compound  case  method  result
transition state of the gas-phase abstraction Ru(CH2CHCHCH2)(PhEt) + F → Ru(cyclo[C(CHCH3)CHCHCHCHCH])(CH2CHCHCH2) + HF  doublet path; PhEt: ethylbenzene  ωB97X-D3(BJ)  C-H distance (breaking bond) 1.36 Å; C-H Mayer bond order (breaking bond) 0.50; F-H distance (forming bond) 1.19 Å; F-H Mayer bond order (forming bond) 0.43
reactant complex of the gas-phase abstraction Ru(C2H5)Cp(CO)2 + O → Ru(CH3CH)Cp(CO)2 + OH  triplet  ωB97X-D3(BJ)  C-H distance (bond that the reaction breaks) 1.10 Å; C-H Mayer bond order (bond that the reaction breaks) 0.95; O-H distance (bond that the reaction forms) 4.56 Å; O-H Mayer bond order (bond that the reaction forms) 0.00